LaHO2 (space group P21/m) by HSE06 => calculated electronic band gap 5.50 eV
Cd6S2Se3Te (space group Cm), -0.8% biaxial strain in the (001) plane by HSE06 => calculated electronic band gap 1.22 eV
CsAlAsH (space group P3m1), +2.4% biaxial strain in the (0001) plane, other dimensions held by evGW@r2SCAN => calculated electronic band gap 3.20 eV
PbMgSn3Se2Te3 (space group Amm2), +1% biaxial strain in the (001) plane, other dimensions held by r²SCAN => calculated electronic band gap 0.42 eV
La2FeAlO6 (space group C2/m), +3% biaxial strain in the (001) plane by mBJ => calculated electronic band gap 2.05 eV
Y4Au4SiGe3 (space group Cm), +2.4% biaxial strain in the (010) plane by HISS => calculated electronic band gap 0.00 eV
Ge5Se2I6 (space group C2/m) by r2SCAN+rVV10 => calculated electronic band gap 1.18 eV
Cd3Zn2STe4 (space group Cm), at 3 GPa by TASK => calculated electronic band gap 2.16 eV
La3RuSi (space group Pm-3m) by r²SCAN => calculated electronic band gap 0.00 eV
CsTiS2 (space group R3m) by MVS => calculated electronic band gap 0.00 eV
CdZrSi2O7 (space group C2), -4.5% uniaxial strain along [100] by HSE06 => calculated electronic band gap 5.61 eV
In5AuSb6 (space group C222) by PBEsol => calculated electronic band gap 0.00 eV